Computed values

1. ordered Mg0.8Zn0.2O [R-3m, #166], Al on the Zn site, 1 in 4: DFT-PBE substitution energy E_sub -1.0 eV
2. Na3OCl [Pm-3m, #221], S on the Cl site, 1 in 8: DFT-r2SCAN total magnetic moment per cell 0.998 Bohr magnetons, maximum spin magnetic moment on a single atom 0.121 Bohr magnetons
3. InGaMgO4 [R3m, #160]: DFT-PBEsol average volume per atom 12 Å3/atom
4. GeSiCSn [R3m, #160], (11-20) facet, 3.8 Å film: DFT-PBEsol (remark: doubtful: it includes the strain energy of another functional's geometry) specific surface energy 0.9 J m⁻²
5. GeSb2SeTe3 [R3m], sheet, 1 layer: rev-vdW-DF2 (remark: doubtful) ionization potential (IP) 4.6 eV
6. indium arsenide (InAs), thin (110)-oriented layer, about 13 Å thick, with Sb for the outermost As: r2SCAN+D3(BJ)-ATM ionization potential (IP) 4.8 eV
7. zinc-blende InSb [F-43m], (110) surface, 11.6 Å film: DFT-HSE06 conduction band minimum below the vacuum level 3.7 eV [experiment: electron affinity = 4.59 eV (single crystal, (110) face, photoelectric threshold minus gap)]
8. In2AlP3 [P-3m1, #164], (10-10) facet, 9.8 Å film: DFT-PBE (remark: doubtful: it includes the strain energy of another functional's geometry) specific surface energy 0.6 J m⁻²